- amorphous InGaZnO4 with a low mass density of 4.75 g cm⁻³, Ga atom (bonded to 5 O; to 4 O without the defect; 3.59 Å from the defect) at interstitial H (charge -1; as H on metal; nearest metals In at 1.9 Å, In at 1.9 Å, Ga at 3.2 Å, Ga at 3.2 Å and Zn at 3.3 Å): HSE06 on r2SCAN geometries (remark: such values missed their lab check; a learned potential made the glass; usually not the lowest form at this charge; includes a lasting rearrangement of the glass) quadrupole coupling C_Q of ⁷¹Ga 11.5 MHz
- the aqueous cleavage of the Si-Ge bond of Si(OSiH3)3-GeH3 (a cluster model of SiGe under its native oxide) by water, 3 further explicit waters, in pure water, associative path: LC-ωPBE-D3(BJ)/SMD//B3LYP-D4 (remark: this method missed its lab check; the change with temperature is unreliable; ωB97M-V's barriers for Ge and SiGe are far above those from measured etch rates) log10 of the Eyring rate per bond in s⁻¹ (80 °C, in pure water) -4.2, log10 of the Eyring rate per bond in s⁻¹ (160 °C, in pure water) -2.6
- interstitial O in amorphous In-Ga-Zn-O with an In:Ga:Zn atomic ratio of 1:2:1, at a site where it rests at charge 0 as a peroxide ion, with O bonded to In at 2.14 Å, In at 2.20 Å, and O bonded to Zn at 2.01 Å, Zn at 2.21 Å, In at 2.25 Å: hybrid DFT (HSE06) (remark: a learned potential made the glass; not checked against measurements, and a related check on crystals missed; the RPA puts such levels lower in energy; one site in one model) transition level below conduction band (0/-2) 0.82 eV
- the bcc Nb(110) / fcc Ir(111) junction, listed from the bottom up, matched at 5:6 surface cells, strained by up to 0.6%, each crystal's close-packed rows turned from the last one's by 19°: RPBE (remark: the same calculation in r2SCAN missed its lab check; an idealized interface) work of adhesion (between the lower Nb and the upper Ir) 4.49 J/m²
- Si segregant at the coincidence interface between Ir(111) and β-Si3N4(0001), one solute per 1.60 nm² of interface, lattice-matched at 25:3 surface cells with a 30° twist, mismatch strain of 3.2% and 3.2% taken up by Si3N4: DFT (r2SCAN) (remark: not checked against measurements; an idealized interface, with no sites tried inside the Si3N4) segregation energy from a substitutional site in bulk Ir (negative if bound) (most stable site) -1.14 eV
- removal of one neutral hydrogen atom from GaHI2⁺ in vacuum to leave GaI2⁺: ωB97M-V//ωB97X-D3(BJ) (remark: not checked against measurements) dissociation energy at 0 K 1.19 eV
- amorphous indium gallium zinc oxide with an atomic ratio of In:Ga:Zn = 3:1:1, Zn atom (neighbours O at 1.88, 1.95 and 1.96 Å; H at 1.73 Å; nearest metal Zn at 2.89 Å; 1.73 Å from the defect) at an O vacancy holding one H (charge 0; as H on metal; the missing O was bonded to 3 In; nearest metals In at 1.9 Å, In at 2.1 Å, In at 2.5 Å, Zn at 2.6 Å and In at 3.6 Å): DFT (r2SCAN) (remark: not checked against measurements; a learned potential made the glass; the isotropic part lacks core polarization; this form is never the stable one in HSE06) isotropic ⁶⁷Zn hyperfine coupling 8.4 MHz, principal ⁶⁷Zn hyperfine value (smallest in size) 6.0 MHz, principal ⁶⁷Zn hyperfine value (middle in size) 7.4 MHz, principal ⁶⁷Zn hyperfine value (largest in size) 11.9 MHz
- 3-layer stack of GaSe in AbbA CaaC AbbA stacking, anion positions in capital letters, lowest atomic plane first: rev-vdW-DF2 with spin-orbit coupling (remark: not checked against measurements) share of the conduction band minimum on layer 2 from the bottom 38 %, share of the conduction band minimum on layer 3 from the bottom 31 %
- an isolated pair of neutral As and Pd atoms, lowest electronic state found: scalar-relativistic r2SCAN energy of the next electron configuration found above the lowest (2.2 Å apart) 0.24 eV
- hydroxylated monoclinic HfO2(-111) slab carrying 2.3 bridging and 2.3 terminal OH groups per square nanometer, loss peak (mostly the O-H stretch of hydrogen-bonded OH bonded to two Hf) in the infrared difference spectrum (after less before, reacting groups only, field normal to the surface, 20 cm-1 line width) of the step O-H* + SiMe3(NMe2) → O-SiMe3* + HNMe2, cell covering 1.3 square nanometres: r2SCAN+rVV10 (remark: such values missed their lab check in r2SCAN+rVV10; the product may have lower forms) harmonic wavenumber 3111 cm-1
- wurtzite ZnO (P6_3mc), Zn vacancy, charge state -2, free-carrier scattering neglected, defect concentration 1 × 10²⁰ cm⁻³, directionally averaged: HSE06 (partly with r2SCAN force constants) + T-matrix and Boltzmann transport (remark: the same calculation in r2SCAN missed its lab check on dopants that give free carriers; the defect's scattering is probably a little low; a lower structure may have been missed; this charge state may not be the stable one; rough, as an atom is too loosely held to be harmonic) lattice thermal conductivity at 200 K 35.4 W/(m K), lattice thermal conductivity at 400 K 20.5 W/(m K), lattice thermal conductivity at 600 K 14.5 W/(m K)
- NH3* → NH2* + H* on Ir(111) precovered with 7.8 F/nm², 1.03 nm² of surface per periodic cell: harmonic transition-state theory on rev-vdW-DF2 (remark: this method missed its lab check on clean surfaces' barriers; any barrier to entering the layer is left out) log10 of the reaction probability per collision from the gas (300 °C, if the layer doesn't block it) 0.0
- orthorhombic CuZrSi (Pnma), r2SCAN-optimized geometry with lattice parameters b < a < c: LAK + Boltzmann transport with a constant mean free path (remark: not checked against measurements) transverse orbital magnetoresistance Δρ/ρ (averaged over three axes, with field times mean free path at 100 T nm) 1.5 %, transverse orbital magnetoresistance Δρ/ρ (averaged over three axes, with field times mean free path at 1000 T nm) 44 %, longitudinal orbital magnetoresistance Δρ/ρ (averaged over three axes, with field times mean free path at 100 T nm) 1.0 %, longitudinal orbital magnetoresistance Δρ/ρ (averaged over three axes, with field times mean free path at 1000 T nm) 27 %
- H interstitial at SiO2/polar GaN interfaces, interface 1: Ga-face GaN(0001)/SiO2, 5.0 Å into GaN, coordination: 1 N (q = +1), 3 Ga (q = -1): HISS (remark: one site in one model; the same calculation in HSE06 missed its lab check) effective correlation energy U (charge 0) -1.96 eV
- [SeO4]²⁻ anion in water, tetrahedrally coordinated, S = 0 state: ωB97M-V/SMD//B3LYP-D4 with no outer waters HOMO energy -9.831 eV, LUMO energy (may be a diffuse state) 0.981 eV, continuum solvation energy -962.5 kJ/mol, dipole moment (about the center of mass) 0.00 D
- Ti3AlC(001)/m-HfO2(001)/Ti3AlC(001) MIM structure, Al atom (bonded to 12 Ti at 2.82 to 3.06 Å; 4.1 Å into the electrode from the electrode's outer plane) in a stack: r2SCAN ΔSCF (remark: atoms' shifts narrowly missed their lab check; one small model of the interface; the stack's own moments are left out) core-level Al 2p binding energy (from the Fermi level, calibrated to one measured line) 72.14 eV